First-principles data

r2SCAN ΔSCF on r2SCAN+rVV10 geometries predicts that a surface Ru atom (bonded to 9 Ru, and to 2 C of the adsorbate; 0.2 Å above the adsorbate-free surface's top heavy atom) beside intact adsorbed 1,3-dimethylimidazol-2-ylidene on pristine Ru(0001) (coverage 0.99 per nm²) (remark: its lab check passed, but had no case like this) has a Ru 3d5/2 BE (vs. EF, one-point calibration to experiment) of 279.69 eV, a binding energy offset of the ruthenium 3d5/2 photoemission peak from the substrate's own peak of -0.31 eV, a Ru 3d5/2 core-level shift excluding final-state screening, relative to the same line of the substrate of -0.34 eV and a ΔBE_final(Ru 3d5/2) vs. substrate peak of 0.03 eV.